crystal  case  method  remark  result
elementary step Ir(CH2CHCH2)3* + H* → Ir(CH2CHCH2)2* + CH3CHCH2* on Ir(100)  -  rev-vdW-DF2  this method puts whole depositions too far uphill  ΔE_rxn (species adsorbed separately) -3.60 eV
cleavage of hydrogen from surface-bound CH3, with CH2 and H both staying adsorbed, on NiAl(100) terminated by aluminum  -  RPBE//rev-vdW-DF2  not checked against measurements  ΔE_rxn (species adsorbed separately) -0.08 eV
splitting of surface-bound N2H4 into surface-bound NH2NH and H on the ruthenium (10-15) surface already carrying 1.8 cyclopentadienyl ligands per square nanometer  A = 1.69 nm²  r²SCAN+rVV10//rev-vdW-DF2  not checked against measurements  ΔE_rxn (species adsorbed separately) -0.66 eV
bare Ni(100)  etch step ClF3(g) → Cl (on 4 Ni) + 3 F (each on 2 Ni) (ClF3 breaking its Cl-F bond), 0.96 nm² cell  RPBE//r²SCAN+rVV10  not checked against measurements  reaction energy ΔEr from the isolated reactants to the product -8.41 eV
Al(CH3)3(ads) → Al(CH3)2(ads) + CH3(ads) on the Al-terminated (100) surface of RuAl at a PF3 precoverage of 1.9 nm⁻²  A = 1.07 nm²  r²SCAN+rVV10//rev-vdW-DF2  this method puts whole depositions too far uphill; an adsorbed state may be short-lived  ΔE_rxn (species adsorbed separately) 0.51 eV
δ-ZnCl2 cut to expose its (100) plane  ligand transfer Cl* + Hacac → acac* + HCl, which hands acac to a top Zn atom (originally bonded to 4 Cl), cell area 1.82 nm²  r²SCAN+rVV10  not checked against measurements; the product has a lower form  energy of the separated products relative to the separated reactants 0.81 eV; product desorption energy 0.38 eV
F-Si(100) surface (2×1, 1 F on each dimer atom)  etch step (*Si)2SnF2 → the surface without it + SnF2(g) (SnF2 leaving; once the site has reacted with 1 F2; Sn in place of the reacting Si atom), in-plane cell area of 1.18 nm²  HSE06-D3(BJ)//r²SCAN+rVV10 with a ωB97M-V cluster correction  r2SCAN+rVV10 missed its lab check on desorption  net energy change of the reaction ending in isolated products 2.21 eV
reaction step from Zn(C2H5)2* and WOCl4* to Zn(C2H5)2Cl* and WOCl3* on the W(110) facet  -  optB88-vdW//rev-vdW-DF2  this method puts whole depositions too far uphill; a bond is so stretched that an adsorbate may be little more than its pieces  ΔE_rxn (species adsorbed separately) 0.34 eV